Simulation summary

Within r2SCAN on HSE06 geometries, calcium replacing aluminum next to carbon replacing nitrogen in AlN (charge +1, spin 1/2, about Cs symmetry, nucleus: N with 4 Al at 1.87 to 1.90 Å, 5.18 Å from the atom with the most spin) (remark: this charge is never the stable one; in a test radical the isotropic part was over 25% off the all-electron value) is found to have an isotropic ¹⁴N hyperfine coupling a of -6.29 MHz and an axial ¹⁴N hyperfine coupling b (A∥ = a + 2b) of -2.76 MHz. Within HSE06 hybrid DFT, rhodium in an interstitial position in GaN (charge 0, spin 1/2, about C1 symmetry, nucleus: N with 4 Ga at 1.91 to 2.12 Å and 1 Rh at 2.29 Å, 2.29 Å from the atom with the most spin) is found to have an isotropic ¹⁴N hyperfine coupling a of 13.4 MHz, an axial ¹⁴N hyperfine coupling b (A∥ = a + 2b) of 3.58 MHz, a quadrupole coupling eQVzz/h of ¹⁴N of 0.93 MHz, a field-gradient asymmetry η of 0.61, a net spin on the atom (in its Voronoi cell) of 0.066 electrons and a net s spin on the atom (in its PAW sphere) of 0.005 electrons.